Simulation summary

formula, symmetry, system, method, remark, result, experiment
ordered Zr0.5Ti0.5Ge0.5Si1.5 (100), #5, 6.5 Å thick film, DFT (PBE), -, density of states N(E) averaged over approximately EF ± 0.2 eV 0.566 states/eV per atom, -
zinc-blende GeC, F-43m, -, HSE06@PBE, -, calculated bandgap energy 2.41 eV, -
Al6As4PSb, #8, -, PBE+D3(BJ), -, mh* (harmonic average over directions) 0.239 m_e, -
K4Cl3Br, R-3m, "Sr substituting for K (next to 6 Cl), under +1% of biaxial strain in the (0001) plane ({111} on the underlying cubic axes), 1 in 16", PET-MAD-S 1.6 (machine-learned potential), -, substitution energy -0.50 eV, -
ordered Mg0.5Zn0.5SiN2, #7, -, DFT (PBE), -, density ρ 3.917 g/cm³; mean nearest-neighbor separation 1.832 Å; cell length a 5.053 Å; lattice constant b 5.292 Å; c 8.148 Å; angle β between the conventional lattice vectors a and c 128.2 deg, -
alpha-rhodium sesquioxide (0001), -, 4.7 Å thick film, PET-OMat-S+D3(BJ) (machine-learned potential), -, surface energy per unit area 1.36 J/m2, -
Si3GeC4, P-43m, "Li substituting for Ge, 1 in 4", DFT (PBE), "doubtful: the moment doesn't fit the electron count, so bands are partly filled on this k-mesh", cell spin magnetic moment 1.89 μ_B; largest on-site spin moment 0.180 μ_B, -
orthorhombic perovskite calcium zirconium oxide, -, -, DFT (PBE), -, cell length a 5.803 Å; lattice constant b 8.068 Å; c 5.615 Å; density ρ 4.530 g/cm³; mean nearest-neighbor separation 2.156 Å; shortest interatomic distance 2.107 Å, "a = 4.02 Å (perovskite, on the paper's own axes), density 4.621 g/cm³ (perovskite type, X-ray cell volume)"
ordered In0.75Ga0.25As0.5Sb0.5, #115, -, DFT (PBE), -, calculated energy separation between the highest filled and lowest empty states 0.000 eV, -
CN2Nb2Zr (010), #71, 9.0 Å thick film, MACE-MPA-0 (machine-learned potential), -, surface energy per unit area 1.36 J/m2, -
ilmenite-type cadmium metastannate (0001), -, 10.0 Å thick film, MACE-MPA-0 (machine-learned potential), -, surface energy per unit area 0.62 J/m2, -
AlCsS2, #15, -, r2SCAN meta-GGA, -, density ρ 2.975 g/cm³; mean nearest-neighbor separation 2.612 Å; cell length a 7.535 Å; lattice constant b 12.40 Å; c 5.781 Å; angle β between the conventional lattice vectors a and c 112.2 deg, -
V4Zn5, #139, -, vdW-DF2, "doubtful: the average over energy may be far from the value at the Fermi level itself, and can even change the other way", density of states N(E) averaged over approximately EF ± 0.4 eV 0.647 states/eV per atom, -
ordered Si0.5Ge0.5, #45, -, Tersoff (force field), -, volume per atom 19.6 Å3/atom, -
AlCu (11-20), #187, 5.5 Å thick film, DFT (PBE), doubtful: it includes the strain energy of another functional's geometry, surface energy per unit area 1.14 J/m2, -
Ag3W, #225, -, SevenNet-0 (machine-learned potential), -, frequency of the highest optical mode at Γ in the computed cell 168.1 cm-1, -
PtPdSi2, Pmc21, "(010) surface, 18.2 Å film", DFT-LDA, doubtful: it includes the strain energy of another functional's geometry, surface energy per unit area 2.39 J/m2, -
MgCdSSe, P3m1, -, r2SCAN meta-GGA, -, calculated widest gap in the density of states around EF 1.974 eV; calculated energy separation between the highest filled and lowest empty states 1.974 eV, -
CoWP, Pnma, "(010) surface, 5.6 Å film", DFT (PBE), -, mean nearest-neighbor separation 2.283 Å; distance between the top and bottom atomic planes of the slab 4.218 Å; shortest interatomic distance 2.203 Å, -
chalcopyrite cadmium tin phosphide, #122, -, r2SCAN+D3(BJ), -, formation enthalpy -0.17 eV atom⁻¹, formation enthalpy -89.8 kJ/mol
yttrium tantalate (YTaO4), #4, "(001) slab, 16.1 Å thick film", DFT (PBE), -, ionization energy 3.56 eV, -
InS, P63/mmc, "sheet, 1 layer", PBE+D3, -, electron affinity χ 4.28 eV, -
Sc6AlInN8, Cm, -, DFT (PBEsol), -, electron band mass 0.34 m_e, -
FeGe2PdSr (100), #119, 8.5 Å thick film, DFT (PBEsol), -, mean nearest-neighbor separation 2.542 Å; distance between the top and bottom atomic planes of the slab 6.645 Å; shortest interatomic distance 2.371 Å, -